Simulation summary

## bare Ru(0001) surface relative to the β-Si₃N₄(0001) surface with OH and NH densities of 6.0 and 6.0 nm⁻², initial uptake of tricarbonyl(trimethylenemethane)ruthenium after the inhibitor bis(dimethylamino)dimethylsilane (100 Pa; a full layer wherever it stays), precursor pressure of 10 Pa
transition-state theory on r2SCAN+rVV10 (no better than guessing on published processes) results
remark: this method missed its lab check on sticking probabilities; first steps on ideal surfaces, not a film's selectivity; the slab has a lower form; this approach missed its lab check on selectivity; uptake on Ru(0001) may be too high; uptake on hydroxylated Si3N4 may be too high
log10 of the uptake rate on Ru(0001) over that on hydroxylated Si3N4 (150 °C): 15.0
log10 of the uptake rate on Ru(0001) over that on hydroxylated Si3N4 (250 °C): 12.0
log10 of the uptake rate on Ru(0001) over that on hydroxylated Si3N4 (350 °C): 10.0